Sn5S6 (#12), (110) face, d_slab = 11.8 Å by PBEsol+D3(BJ) (remark: doubtful: the cells may differ in a second way, such as a distortion that only some of them made, so their differences needn't come from the stated change) => ionization energy 5.10 eV
Cd2SeS (Cmmm) by GAM => energy of mixing ΔE_mix (reference states: CdSe and CdS, both in space group P42/mnm) 5.330 meV atom⁻¹
ScYTe (#129), (100) face, d_slab = 6.3 Å by GGA-PBEsol => γ_surf 1.03 J/m2
Pt2S2SeTe (#10), V_{Pt}[0] (next to 4 S and 2 Se), 24-atom simulation cell by optB88-vdW => electronic DOS in a window of about ±0.4 eV centered on the Fermi energy 0.422 states/eV per atom
SnAlNb4C2 (#187), Ge_{C}, 1/8 substitution by PET-OMat-S (machine-learned potential) => ΔE_sub 3.40 eV
SrAg5In (I-4m2), (100) surface, 3.6 Å film by SevenNet-0 (machine-learned potential) => γ_surf 0.72 J/m2
MgTiTa2O8 (C2), neutral Ta vacancy (8-fold site), 48-atom cell by TASK => total magnetization of the cell 1 μB, maximum local spin moment 0.684 μB
GaAl3Cd4As4S4 (#160) by SevenNet-0 (machine-learned potential) => elastic constant C44 12.67 GPa, highest zone-center phonon frequency of the computed cell 363.0 cm⁻¹, energy of mixing ΔE_mix (reference states: CdGaAsS and CdAlAsS, both in space group R3m) -1.882 meV atom⁻¹, Voigt-Reuss-Hill Poisson ratio ν_VRH 0.349, polycrystalline longitudinal sound velocity 4.259 km/s, polycrystalline transverse sound velocity 2.049 km/s
Sn3HfSe8 (#2), S_{Se} (site 1 of 4), 1/16 substitution by SevenNet-l3i5+D3(BJ) (machine-learned potential) => ΔE_sub -0.39 eV
GaNiAg2F8 (#65) by HSE (remark: doubtful: it includes the strain energy of another functional's geometry) => heat of formation -1.97 eV atom⁻¹
CuPd3Ba3 (#12) by MACE-MPA-0 (machine-learned potential) (remark: without LO-TO splitting) => maximum zone-center phonon frequency (no LO-TO splitting) 172 cm⁻¹
In3Rh2Hf3 (#157) by HSEsol => electronic DOS in a window of about ±0.4 eV centered on the Fermi energy 0.330 states/eV per atom